DFT results

Compound & System & Functional & Remark & Result \\
\hline
polar o-phase of HfO$_{2}$ (space group Pca2_1) doped with Ta at 12.5% of cation sites and charge-balanced by vacancies on 3.12% of cation sites & σ = 0, single SQS configuration, Hf$_{27}$Ta$_{4}$O$_{64}$ & r2SCAN+rVV10 & - & volume/cation 32.77 Å3; mean polar shift of the anions from ideal fluorite positions 0.292 angstrom \\
P42/nmc-phase Hf$_{0.5}$Zr$_{0.5}$O$_{2}$ (tetragonal) & coherent with the (111) plane of the polar phase at 0% biaxial strain, in its own most stable orientation, one SQS supercell (Hf$_{16}$Zr$_{16}$O$_{64}$) & r2SCAN+rVV10 & - & volume/cation 33.31 Å3; half the trace of the in-plane stress tensor (tensile positive) 0.2 GPa \\
wurtzite AlN alloyed with Mg and Si at 25% and 25% of the cation sites, respectively & zero pressure, single Al$_{24}$Mg$_{12}$Si$_{12}$N$_{48}$ SQS realization, lowest switching path found with all atoms free to move independently, 48 f.u. & r2SCAN+rVV10 & - & V‡ per cation site 21.41 Å3; lattice parameter ratio c/a of the transition-state structure 1.616; calculated energy band gap (at the transition state) 2.90 eV \\
sphalerite-structure GaN:(Mg,Zr) with 12.5 at.% Mg and 12.5 at.% Zr relative to all cations & σ = 0, single SQS configuration, Ga$_{36}$Mg$_{6}$Zr$_{6}$N$_{48}$ & r2SCAN+rVV10 & - & volume/cation 23.97 Å3 \\
Gd-doped wurtzite Al$_{0.75}$Sc$_{0.25}$N with Gd on 2.08% of cation sites & σ = 0, single SQS configuration, Al$_{35}$Sc$_{12}$GdN$_{48}$ & r2SCAN+rVV10 & - & volume/cation 22.72 Å3; ratio of lattice constants c/a 1.553; mean wurtzite u value 0.3909 \\
antipolar Pbca Hf$_{0.5}$Zr$_{0.5}$O$_{2}$ co-doped with 12.5% Al and 6.25% Ge on the cation sublattice and charge-compensated by 3.12% vacancies on the O sublattice & σ = 0, single SQS configuration, Hf$_{13}$Zr$_{13}$Al$_{4}$Ge$_{2}$O$_{62}$ & r2SCAN+rVV10 & - & volume/cation 32.28 Å3 \\
wurtzite Al0.75Sc0.25N with Si on 4.17% of the cation sites and C on 4.17% of the anion sites & stress-free, one quasi-random Al34Sc12Si2C2N46 cell & r2SCAN+rVV10 & - & volume/cation 22.42 Å3; ratio of lattice constants c/a 1.548; mean wurtzite u value 0.3917 \\
zinc blende AlN with Ti on 4.17% of the cation sites and C on 4.17% of the anion sites & stress-free, one quasi-random Al46Ti2C2N46 cell & r2SCAN+rVV10 & - & volume/cation 21.05 Å3 \\
tetragonal (P42/nmc) phase of ZrO$_{2}$ doped with Cr on 6.25% of cation sites, with 1.56% of the O sites vacant for charge compensation & σ = 0, single SQS configuration, Zr$_{30}$Cr$_{2}$O$_{63}$ & r2SCAN+rVV10 & - & volume/cation 33.50 Å3; spin-only net moment per cell, calculation started from ferromagnetic alignment 6 μB \\
Y-doped wurtzite Al$_{0.83}$Sc$_{0.17}$N with Y on 12.5% of cation sites & zero pressure, single Al$_{34}$Sc$_{8}$Y$_{6}$N$_{48}$ SQS realization, lowest switching path found with all atoms free to move independently, 48 f.u. & r2SCAN+rVV10 & - & V‡ per cation site 23.70 Å3; lattice parameter ratio c/a of the transition-state structure 1.529; calculated energy band gap (at the transition state) 3.25 eV \\
antipolar o-Hf$_{0.5}$Zr$_{0.5}$O$_{2}$ (Pbca) with 6.25% Gd cation substitution compensated by 1.56% vacancies on the O sublattice & coherent with the (111) plane of the polar phase at +1% biaxial strain, in its own most stable orientation, one SQS supercell (Hf$_{15}$Zr$_{15}$Gd$_{2}$O$_{63}$) & r2SCAN+rVV10 & - & volume/cation 34.12 Å3; half the trace of the in-plane stress tensor (tensile positive) 3.9 GPa \\
polar orthorhombic (Pca21) Hf0.5Zr0.5O2 with Y on 6.25% of the cation sites and Ta on 6.25% of the cation sites & stress-free, one quasi-random Hf14Zr14Y2Ta2O64 cell, uniform polarization reversal with oxygen crossing the cation planes, through Pbcm & r2SCAN+rVV10 & - & V‡ per cation site 32.87 Å3; calculated energy band gap (at the transition state) 4.19 eV \\
Mg-doped wurtzite ZnO with Mg on 50% of cation sites & σ = 0, single SQS configuration, Zn$_{24}$Mg$_{24}$O$_{48}$ & r2SCAN+rVV10 & - & volume/cation 23.43 Å3; ratio of lattice constants c/a 1.581; mean wurtzite u value 0.3854 \\
t-phase (P42/nmc) ZrO$_{2}$ with La and Ge dopants on 12.5% and 6.25% of the cation sites and compensating vacancies on 3.12% of the O sublattice & σ = 0, single SQS configuration, Zr$_{26}$La$_{4}$Ge$_{2}$O$_{62}$ & r2SCAN+rVV10 & the tetragonal cell is distorted, and is tetragonal only on average & volume/cation 34.68 Å3 \\
layered hexagonal (held flat) AlN with La on 16.7% of the cation sites & clamped to the wurtzite phase's (0001) plane at +1% biaxial strain, one quasi-random Al40La8N48 cell & r2SCAN+rVV10 & - & volume/cation 23.29 Å3; ratio of lattice constants c/a 1.528; half the trace of the in-plane stress tensor (tensile positive) -11.6 GPa \\
polar orthorhombic (Pca21) HfO2 with Si on 3.12% of the cation sites and uncompensated vacancies on 1.56% of the O sites & stress-free, one quasi-random Hf31SiO63 cell, uniform polarization reversal with oxygen crossing the cation planes, through Pbcm & r2SCAN+rVV10 & - & V‡ per cation site 32.01 Å3; calculated energy band gap (at the transition state) 1.74 eV \\
Sr-doped polar orthorhombic HfO$_{2}$ (Pca2₁) with Sr on 6.25% of cation sites, compensating vacancies on 3.12% of O sites, and the dopants filling adjacent cation planes normal to b in turn & Hf$_{30}$Sr$_{2}$O$_{62}$ cell at zero stress, most favorable ferroelectric switching path found without constraints in 32 formula units & r2SCAN+rVV10 & - & V‡ per cation site 33.78 Å3; calculated energy band gap (at the transition state) 4.11 eV \\
Be-doped monoclinic ZrO$_{2}$ (P21/c) with Be on 3.12% of cation sites and charge-compensating vacancies on 1.56% of O sites & coherent with the (111) plane of the polar phase at 0% biaxial strain, in its own most stable orientation, one SQS supercell (Zr$_{31}$BeO$_{63}$) & r2SCAN+rVV10 & the monoclinic phase is strongly distorted & volume/cation 35.39 Å3; half the trace of the in-plane stress tensor (tensile positive) 3.9 GPa \\
polar orthorhombic HfO$_{2}$ with Si substituting for 6.25% of the cations & coherent with the (001) plane of the polar phase at +2% biaxial strain, in its own most stable orientation, one SQS supercell (Hf$_{30}$Si$_{2}$O$_{64}$) & r2SCAN+rVV10 & - & volume/cation 33.75 Å3; half the trace of the in-plane stress tensor (tensile positive) 4.1 GPa \\
Hf$_{0.5}$Zr$_{0.5}$O$_{2}$, tetragonal, S.G. P42/nmc, cation sites 6.25% La and 6.25% Ta & coherent with the (001) plane of the polar phase at -2% biaxial strain, in its own most stable orientation, one SQS supercell (Hf$_{14}$Zr$_{14}$La$_{2}$Ta$_{2}$O$_{64}$) & r2SCAN+rVV10 & - & volume/cation 33.65 Å3; half the trace of the in-plane stress tensor (tensile positive) -3.6 GPa \\
polar orthorhombic ZrO$_{2}$ with Ge substituting for 6.25% of the cations & (001) film, +1% biaxial strain, Zr$_{30}$Ge$_{2}$O$_{64}$ SQS cell, homogeneous polarization switching via the tetragonal phase & r2SCAN+rVV10 & the tetragonal structure is distorted & V‡ per cation site 34.39 Å3; calculated energy band gap (at the transition state) 4.49 eV \\
zinc-blende GaN doped with 6.25% Be on the cation sublattice and compensated by 2.08% vacancies on the N sublattice & σ = 0, single SQS configuration, Ga$_{45}$Be$_{3}$N$_{47}$ & r2SCAN+rVV10 & - & volume/cation 22.34 Å3 \\
vacancy-compensated La-doped Pca2₁ Hf$_{0.5}$Zr$_{0.5}$O$_{2}$, La on 6.25% of cation sites and vacancies on 1.56% of O sites & (001) film, -2% biaxial strain, Hf$_{15}$Zr$_{15}$La$_{2}$O$_{63}$ SQS cell, homogeneous polarization switching with polar and spacer layers interchanged & r2SCAN+rVV10 & - & V‡ per cation site 33.25 Å3; calculated energy band gap (at the transition state) 4.03 eV \\
AlN (wurtzite), Si content 6.25% of cation sites, compensating cation vacancies 2.08% of cation sites & (0001) film, -3% biaxial strain, one Al$_{44}$Si$_{3}$N$_{48}$ SQS & r2SCAN+rVV10 & - & volume/cation 19.68 Å3; ratio of lattice constants c/a 1.680; mean wurtzite u value 0.3735; half the trace of the in-plane stress tensor (tensile positive) -16.1 GPa \\